[HSE06 hybrid DFT] gallium orthotantalate (#60): ΔHf = -2.51 eV per atom
[GGA-PBEsol] intermetallic Li2CuSn2 (#141): ΔHf = -0.33 eV per atom
[N12] intermetallic TaRuAu (#107): ΔHf = -0.15 eV per atom
[vdW-DF-cx] BaLaNO (#29) (remark: doubtful: it includes the strain energy of another functional's geometry): ΔHf = -2.17 eV per atom